DFT results

crystal, space group, case, theory, remark, result
amorphous Si₃N₄ with 4.3×10¹⁴ cm⁻² NH₂ and 4.3×10¹⁴ cm⁻² NH, -, "(cyclopentadienyl)tris(dimethylamido)hafnium adsorbed on a full inhibitor layer of CF3COOH (bound by CF3COOH + NH2* → C2O2F3* + NH3; 3.4 per nm²), less one molecule per cell,, cell footprint 1.16 nm²", rev-vdW-DF2//r2SCAN+rVV10, not checked against measurements; one patch of a glass that a learned potential made; the slab has a lower form, molecular adsorption energy (negative if bound) -0.89 eV
tetragonal STO, -, "Sr vacancy adjacent to H in an interstitial position, charge 0, spin 1/2, about C1 symmetry, nucleus: O with 2 Ti at 1.88 to 1.98 Å and 3 Sr at 2.70 to 2.78 Å, 2.76 Å from the atom with the most spin", HSE, "this charge is never the stable one; some of the distortion may be the host's own; the sign means little, as η is near 1", quadrupole coupling eQVzz/h of ¹⁷O -1.16 MHz; field-gradient asymmetry η 0.90
"solution-phase oxidation by HO₂⁻ of the Ge–Si linkage in Ge(SiH₃)(OH)₂–SiH₃ (a cluster mimicking SiGe, with water as solvent)", -, "3 further explicit waters, etchant at 1 mol/L, a second alternative to the lowest path found, multistep oxidation", PBE0-D3(BJ)/SMD//B3LYP-D4, "this method missed its lab check; rough, as a constrained structure stands in for a saddle; ωB97M-V's barriers for Ge and SiGe are far above those from measured etch rates", Gibbs energy barrier at 25 °C (largest rise from the reactants or any minimum reached first) 27.1 kJ/mol
a-Al₂O₃ (7.2 OH/nm²), -, "Mo(CO)6 adsorbed on a full inhibitor layer of 2,2,6,6-tetramethyl-3,5-heptanedione (enol) (bound by Hthd + OH* → C11H19O2* + H2O; 1.8 per nm²), cell footprint 1.11 nm²", transition-state theory on HSE06-D3(BJ)//r2SCAN+rVV10, not checked against measurements; one patch of a glass that a learned potential made; the slab has a lower form; with estimated vibrations, log10 of the rate constant of molecular desorption in s⁻¹ (150 °C) 12.6
"RuCl₂ on CsCl-structured RuSi(110), mixed Ru/Si termination", -, -, rev-vdW-DF2, -, net Bader charge on the adsorbate -1.15 e; work function change on adsorption (one adsorbate per 0.97 nm²) 0.18 eV; highest harmonic wavenumber of the adsorbate 330 cm-1
amorphous In-Ga-Zn-O (In:Ga:Zn = 1:1:2), -, "Zn atom (neighbours O at 1.94, 1.97, 2.00, 2.23 and 2.45 Å; nearest metal Zn at 2.82 Å; 5.32 Å from the defect) at an O vacancy holding one H (charge 0; as H on metal; the missing O was bonded to 1 In, 1 Ga and 2 Zn; nearest metals Ga at 1.8 Å, Zn at 2.3 Å, In at 2.5 Å, Zn at 2.5 Å and Ga at 3.4 Å)", LAK on r2SCAN geometries, a learned potential made the glass; this form is never the stable one in HSE06, net s spin on the atom (in its PAW sphere) 0.002 electrons; net p spin on the atom (in its PAW sphere) 0.003 electrons; net d spin on the atom (in its PAW sphere) 0.003 electrons
4H-silicon carbide, -, "Mn on the Si site, 4H, Si(k) site, charge state +1, 2 unpaired electrons, free-carrier scattering neglected, defect concentration 1 × 10²⁰ cm⁻³, directionally averaged", r2SCAN + T-matrix and Boltzmann transport, this method missed its lab check on dopants that give free carriers; the defect's scattering is probably a little low; leaves out scattering by the defect's spin or reorientation, lattice thermal conductivity at 300 K (free paths limited by boundaries to 20 nm) 25.4 W/(m K); lattice thermal conductivity at 300 K (free paths limited by boundaries to 100 nm) 55.8 W/(m K); lattice thermal conductivity at 300 K (free paths limited by boundaries to 1000 nm) 112 W/(m K)
"a-InGaZnO₄ (low density, 5.53 g/cc)", -, "O atom (neighbours Zn at 1.90 Å (which has 4 O), Ga at 1.95 Å (5 O), Zn at 1.98 Å (4 O), In at 2.32 Å (6 O)), pristine structure from quench run 1, 1 eV line broadening, absolute energy scale set by the measured peak of ZnO", r2SCAN with half a core hole, not checked against measurements; a learned potential made the glass, peak cross-section of the O K-edge absorption (1st of 3 peaks) 1.18 Mb; peak cross-section of the O K-edge absorption (2nd of 3 peaks) 1.04 Mb; peak cross-section of the O K-edge absorption (3rd of 3 peaks) 0.52 Mb
hydroxylated m-HfO₂(-111) slab with 2.3 singly coordinated and 2.3 bridge-bonded OH groups per nm² of surface, -, "C atom (bonded to 3 H and N; one of 8 alike) of intact adsorbed Hf(NMe2)4, coverage 0.76 × 10¹⁴ cm⁻²", r2SCAN ΔSCF on r2SCAN+rVV10 geometries, "its lab check passed, but had no case like this; at best metastable, as a reacted form is lower", "core-level C 1s binding energy (from the vacuum level of the adsorbate-free surface, calibrated to one measured line) 290.22 eV"
BaMg₂Ge₂, I4/mmm, r2SCAN-relaxed structure, r2SCAN with spin–orbit coupling + Boltzmann transport with a constant relaxation time, the same calculation in r2SCAN missed its lab check on Hall coefficients for a constant mean free path; the mean Hall coefficient's sign depends on the scattering that is assumed, ordinary weak-field Hall coefficient at 295 K (negative if electron-like) (field along a) 12.9 ×10⁻¹⁰ m³/C; ordinary weak-field Hall coefficient at 295 K (negative if electron-like) (field along c) 14.8 ×10⁻¹⁰ m³/C; ordinary weak-field Hall coefficient at 295 K (negative if electron-like) (averaged over directions) 13.5 ×10⁻¹⁰ m³/C
trifluoroacetylacetone (enol) adsorbed on amorphous SiO2 with 4.1 OH per nm², -, "molecular adsorption, coverage 0.69 nm⁻²", r2SCAN+rVV10, "this method missed its lab check; one small patch, and a learned potential made the glass; the surface is metastable, as it has a lower form", adsorption energy (negative if bound) -1.05 eV
zirconium at the coincidence interface joining Ru(0001) to β-Si₃N₄(0001), -, "areal solute density 1/1.58 nm⁻², commensurate 25:3 surface cells, θ = 30°, ε(Si₃N₄) = 2.6%, 2.6%", r²SCAN, "this method missed its lab check; an idealized interface, with no sites tried inside the Si3N4; includes a transfer of charge that parted faces wouldn't have", Rice-Wang change in the work of separation per solute atom (negative if embrittling) (solute on the Si3N4 fracture surface) 0.93 eV; change in the work of separation per area (solute on the Si3N4 fracture surface) 0.09 J/m²
"Ru (0001), bare", -, "isopropoxodimethylaluminium adsorbed on a full inhibitor layer of acetic acid (bound by AcOH → C2H3O2* + ½ H2; 7.6 per nm²), less one molecule per cell,, cell footprint 1.57 nm²", transition-state theory on optB88-vdW//r2SCAN+rVV10, "not checked against measurements; the inhibitors move aside, over an unknown barrier; with estimated vibrations", Arrhenius activation energy of molecular desorption (250 °C) 0.94 eV; log10 of the rate constant of molecular desorption in s⁻¹ (150 °C) 8.4; log10 of the rate constant of molecular desorption in s⁻¹ (250 °C) 10.6; log10 of the rate constant of molecular desorption in s⁻¹ (350 °C) 12.0
"vacant O site with 2 N occupying 2 adjacent O sites, near the amorphous HfO₂/amorphous In₂O₃ interface", -, 1.3 Å into the a-In₂O₃ from interface 1, HSE, one site in one model; the glass itself may hold the carrier; a nearby site is lower; a lower state of another sort isn't counted; this method missed its lab check, transition level above valence band of amorphous In2O3 (+4/+2) 1.14 eV
"thermal ALD of Ir on Ir(111) from IrCp(CO)2, then HI, then H2", -, "doses: 10 Pa for 2 s then 100 Pa for 10 s then 100 Pa for 10 s, with 5 s purges", a mean-field microkinetic model on optB88-vdW//rev-vdW-DF2 (worse than guessing on published processes), "this model missed its lab check; the precursor already loosens a ligand as it lands; the model has no sink for the precursor's carbon, so any that stays limits growth; no growth of Ir; that may be false, as this functional puts deposition too far uphill", net Ir growth per cycle (100 °C) 0.00 atoms/nm²
Al–acac cleavage in Al(CH₃CH(CH₂)CH₃)2(acac)* yielding Al(CH₃CH(CH₂)CH₃)2* + acac* on the Al/Rh-terminated RhAl(110) slab, -, acac: acetylacetonate, rev-vdW-DF2, this method puts whole depositions too far uphill, reaction energy (each species adsorbed separately) 0.38 eV
wurtzite Al₀.₆₇Sc₀.₃₃N with silicon substituted on 6.25% of cation sites and a compensating cation-vacancy concentration of 2.08% of cation sites, -, "zero stress, one Al₂₈Sc₁₆Si₃N₄₈ special quasirandom structure (SQS), single-domain", r2SCAN+rVV10, -, clamped-ion piezoelectric constant e33 -0.53 C/m²; internal-strain part of the piezoelectric constant e33 2.93 C/m²; clamped-ion elastic constant C33 375 GPa
amorphous indium gallium zinc oxide (In:Ga:Zn = 3:1:1 in atomic ratio) with interstitial fluorine, -, "at a site where it rests at charge -1 as a fluoride ion, with F bonded to Zn at 2.13 Å, In at 2.21 Å, Ga at 2.24 Å, Fermi level at the conduction band minimum, against ½F2", r²SCAN, a learned potential made the glass; not checked against measurements; one site in one model, formation energy (charge -1) -2.91 eV
AlH3(N(CH3)3) adsorbed on Al-terminated θ-CuAl2(001), -, -, RPBE//rev-vdW-DF2, the same calculation in rev-vdW-DF2 missed its lab check, "adsorption energy (negative if bound) -1.04 eV; formation energy (against Al(s), CH4(g), NH3(g) and H2(g)) 2.33 eV"
gaseous Ph, -, name: phenyl radical, ωB97M-V//ωB97X-D3(BJ), -, change in the cation's energy on relaxing from the neutral's geometry -0.87 eV; change in the anion's energy on relaxing from the neutral's geometry -0.39 eV
Re on Mo's site beside O on S's site in free-standing monolayer 2H-MoS2, -, -, r2SCAN+rVV10 with spin–orbit coupling, such values missed their lab check, transition level above valence band (+1/0) 1.15 eV; transition level below conduction band (+1/0) 0.57 eV; transition level relative to the vacuum level (+1/0) -4.97 eV
interstitial N at the asymmetric 52.2° grain boundary (3 -4 0)/(2 -11 10) (Σ75) in bcc Mo, -, "site ranked 47 of 147 from the most stable by a learned potential, 0.67 solute atoms per nm²", PBEsol + Landauer transport, the same calculation in r2SCAN missed its lab check on pure metals' clean boundaries, specific resistance added to the clean boundary's 0.052 fΩ m²; specific resistance 0.958 fΩ m²; mean electron reflection probability (incident from the (3 -4 0) grain) 54.2 %; mean electron reflection probability (incident from the (2 -11 10) grain) 53.5 %; Landauer conductance per area 0.5615 ×10¹⁵ S/m²
zinc-blende AlAs, F-43m, "Cu on Al's site, charge -2", r²SCAN, -, distance from Cu to As (the 4 nearest As) 2.39 Å; stretching force constant between Cu and As (the 4 nearest As) 3.8 eV/Å²
"Si(100)-(2×1) with 0.5 ML NH₂ and 0.5 ML H (one of each on every dimer, NH₂ all on one side of the row)", -, "band of the antisymmetric N-H stretch of weakly hydrogen-bonded NH2 bonded to Si (one mode per cell) at the reacting site after the step N-H* + MoO2Cl2 → N-MoO2Cl* + HCl, cell covering 1.2 square nanometres", rev-vdW-DF2, not checked against measurements; the product may have lower forms, "infrared intensity (per cell, field normal to the surface) 0.6 km/mol"
monoclinic gallium(III) oxide, -, "Cu on the Ga site, Ga site in a shell of 6 O, mean radius 2.00 Å, charge states 0 and -1 with net moments of 2 μB and 1 μB respectively", HSE, "from an extrapolated curve; such barriers missed their lab check, and real ones can be far lower", classical capture barrier from the configuration-coordinate curves (electron capture at charge 0) 0.34 eV
"substrate-free ZrO₂ film with a thickness of 5 cation layers, cut parallel to the (100) plane of the polar Pca21 crystal", -, "without surface passivation, polar axis along [001]", r2SCAN+rVV10, not checked against measurements; it may have no barrier to the lower form; only metastable, "effective coordination number in cation layer 1 (counted from the surface, mean of both faces) 4.7; effective coordination number in cation layer 2 (counted from the surface, mean of both faces) 5.9; effective coordination number in cation layer 3 (counted from the surface, mean of both faces) 6.2"
an adlayer of CN on Ni/Si-terminated NiSi(010) (axes b < a < c), -, 1.16 nm² cell, rev-vdW-DF2, not checked against measurements, "mean formation energy per adsorbate (0.9 per nm², against CH4(g), NH3(g) and H2(g)) 2.06 eV; mean formation energy per adsorbate (5.2 per nm², against CH4(g), NH3(g) and H2(g)) 2.12 eV; mean formation energy per adsorbate (6.9 per nm², against CH4(g), NH3(g) and H2(g)) 2.27 eV; mean formation energy per adsorbate (7.8 per nm², against CH4(g), NH3(g) and H2(g)) 2.44 eV"
"atomic Cl adsorbed on fluorinated wurtzite ZnO(10-10), with 11.9 F per nm²", -, coverage of 0.75 × 10¹⁴ cm⁻², r2SCAN+rVV10, "not checked against measurements; the gap nearly closes, so it's sensitive to the cell and method; the surface is metastable, as it has a lower form; a bond of the surface opens", adsorption energy (negative if bound) -1.52 eV; adsorption energy (against half a free Cl2 molecule) -0.21 eV
clean (110)-oriented RuAl surface, -, "C atom (in C5MoO5; bonded to O and Mo; one of 2 alike) of reacted Mo(CO)6 (split into C5MoO5 (on Al and Ru) and CO (on Al and Ru)), coverage 1.00 × 10¹⁴ cm⁻²", r2SCAN ΔSCF on r2SCAN+rVV10 geometries, "its lab check passed, but had no case like this; other products may be lower", "core-level C 1s binding energy (from the Fermi level, calibrated to one measured line) 285.72 eV"
ceria (CeO2), Fm-3m, Nb on Ce's site, HSE, this charge state isn't settled, "distance from the Nb atom to its nearest neighbour, O (charge +2) 1.91 Å; displacement of the Nb atom from the lattice site (charge +2) 0.11 Å; distance from the Nb atom to its nearest neighbour, O (charge +1) 1.90 Å; displacement of the Nb atom from the lattice site (charge +1) 0.02 Å; distance from the Nb atom to its nearest neighbour, O (charge 0) 1.89 Å; displacement of the Nb atom from the lattice site (charge 0) 0.05 Å"
the reaction CHCC* → CH* + C2* on Si-terminated CoSi2(111) precovered with 16.1 Si per nm², -, 1.12 nm² cell, optB88-vdW//rev-vdW-DF2, "the same calculation in rev-vdW-DF2 missed its lab check on clean surfaces' barriers; the barrier may be too high, as the path starts above the reactants' lowest state; the surface itself rearranges; the products may have a lower form, or attract", reverse activation barrier from the separately adsorbed products 0.82 eV
Rh (rhodium metal), Fm-3m, "interstitial O (Oᵢ) diffusion, H₂O and H₂ partial pressures of 1 bar each, dilute-solution approximation, compound formation neglected", r2SCAN + harmonic transition-state theory, this method missed its lab check on diffusivities, log10 of the permeability in atoms/(m s) (100 °C) -45.4; log10 of the permeability in atoms/(m s) (400 °C) -16.1; log10 of the permeability in atoms/(m s) (800 °C) -2.3